Compound; Symmetry; Case; Functional; Remark; Result; measured
MAX-phase niobium gallium carbide; -; uniaxial strain ε = +0.5% along [0001]; r2SCAN; -; "electronic density of states near the Fermi level (within about 0.2 eV) 0.416 states/eV per atom; total energy per atom referenced to zero strain 0.199 meV atom⁻¹; σ (uniaxial, tension positive) 1.004 GPa"; -
In₅N₄P; R3m, #160; -; r²SCAN-L; -; electronic density of states near the Fermi level (within about 0.2 eV) 0.068 states/eV per atom; -
CuPTe₃; Cmc2₁, #36; with the lattice vectors of CuAsTe₃; optB86b-vdW; -; electronic density of states near the Fermi level (within about 0.2 eV) 0.119 states/eV per atom; -
Cr; Im-3m; +6.75% shear strain between [001] and [110]; LDA; -; "electronic density of states near the Fermi level (within about 0.2 eV) 0.707 states/eV per atom; ⟨v_F⟩ 5.435 10⁵ m/s; total energy per atom referenced to zero strain 16.50 meV atom⁻¹; shearing stress (τ) 7.174 GPa"; -
dimanganese nitride; Pnnm, #58; -; r2SCAN; -; "electronic density of states near the Fermi level (within about 0.2 eV) 0.396 states/eV per atom; DOS spin polarization near E_F 14.38 %; maximum site-projected spin moment 2.660 μ_B"; Mn2N (ξ-Fe2N type, Pbcn): ordered moment = 1.4 μB (for Mn, 230 K, neutron diffraction)
cubic BaNbO₃; -; (110) plane strained biaxially by -2%; PBEsol; -; "electronic density of states near the Fermi level (within about 0.2 eV) 0.235 states/eV per atom; total energy per atom referenced to zero strain 11.54 meV atom⁻¹; average in-plane stress (σ_xx + σ_yy)/2 (tensile > 0) -6.952 GPa"; -
GeIn₂Te₄; R3̄m, #166; -; rev-vdW-DF2; -; electronic density of states near the Fermi level (within about 0.2 eV) 0.304 states/eV per atom; -
Zn2AuAl; P4/mmm; -; PBEsol; doubtful; "electronic density of states near the Fermi level (within about 0.2 eV) 0.288 states/eV per atom; ⟨v_F⟩ 10.91 10⁵ m/s"; -
MgTi₃Fe₄; R3̄m, #166; -; HSE06; doubtful; "electronic density of states near the Fermi level (within about 0.2 eV) 0.322 states/eV per atom; DOS spin polarization near E_F 18.52 %; maximum site-projected spin moment 2.745 μ_B"; -
Ni₃Tl₂Se₂; R3̄m, #166; -; MS-PBEl; -; electronic density of states near the Fermi level (within about 0.2 eV) 0.679 states/eV per atom; -
TaZr4W5; P4/mmm; on the lattice of TaNb4W5; PBEsol; -; "electronic density of states near the Fermi level (within about 0.2 eV) 1.255 states/eV per atom; G_H 60.87 GPa; E_VRH 169.0 GPa; elastic stiffness constant C11 337.6 GPa; elastic stiffness constant C12 203.5 GPa; elastic stiffness constant C13 212.1 GPa"; -
Ba₂Cu₄Zn₃Ga; P4̄m2, #115; -; r2SCAN; -; electronic density of states near the Fermi level (within about 0.2 eV) 0.444 states/eV per atom; -